orthorhombic SrCuNiZn2 [Cmcm]; DFT-LDA; average volume per atom 16.6 Å³/atom
tetragonal K2Ca2SbBi [P4mm]; HSE; average volume per atom 40.2 Å³/atom
cubic MgLaCu2 [Fm-3m]; HSE12s; electronic DOS in a window of about ±0.2 eV centered on the Fermi energy 0.809 states/eV per atom; mean magnitude of the group velocity on the Fermi surface 4.457 10⁵ m/s
tetragonal MgTi2Zn [P4mm], on the lattice of MgSc2Zn; HSE; electronic DOS in a window of about ±0.2 eV centered on the Fermi energy 0.585 states/eV per atom; mean magnitude of the group velocity on the Fermi surface 3.816 10⁵ m/s